Calculated properties

formula & space group & system & method & remark & net magnetization [Bohr magnetons per atom] & experimental value \\
\hline
Al2Pt2RuCoTi2 & C222, no. 21 & - & GGA-PBEsol & - & 0.08 & - \\
copper(II) orthovanadate & P-1, no. 2 & - & optB86b-vdW & - & 0.22 & - \\
CoAu7 & Fm-3m, no. 225 & - & r²SCAN & not the ground state & 0.26 & - \\
copper trifluoride & C2/m, no. 12 & - & r2SCAN+rVV10 & - & 0.50 & - \\
titanium(III) phosphide & P-6m2, no. 187 & - & LDA (VWN) & - & 0.16 & - \\
Pt8Co & I4/mmm, no. 139 & +0.75% biaxial strain in the (001) plane & r2SCAN+rVV10 & - & 0.46 & - \\
BiCrO3 & R-3c & - & WC & not the ground state & 0.60 & BiCrO3 (C2/c): saturation moment per atom = 0.01 μB (in a saturating field, approximate weak net moment of antiferromagnet, below 120 K) \\
ZrMoSi6 & P4/mmm & on the lattice of ZrMoAl6 & r2SCAN+rVV10 & - & 0.07 & - \\
VRuPt2 & P4/mmm & - & r²SCAN & doubtful & 0.12 & - \\
FeRh5 & P2/m & - & r²SCAN & - & 0.56 & - \\
full-Heusler AlFeCo2 & - & -2% biaxial strain in the (001) plane & GGA-PBEsol & - & 1.23 & unstrained AlFeCo2 (Fm-3m): saturation moment per atom = 1.24 μB (bulk) \\
Ag2FeVS4 & Amm2 & on the lattice of Ag2FeSnS4 & TM & - & 0.13 & - \\
Au5V & P2/m, no. 10 & +0.75% biaxial strain in the (001) plane & HSEsol & - & 0.00 & - \\
RuPbTeO6 & P312, no. 149 & +1% biaxial strain in the (0001) plane & r²SCAN & - & 0.22 & - \\
MnMgC2O6 & R-3, no. 148 & -0.5% biaxial strain in the (10-10) plane & r²SCAN & - & 0.50 & - \\
CoMg & P4/mmm, no. 123 & - & HSEsol & - & 0.74 & - \\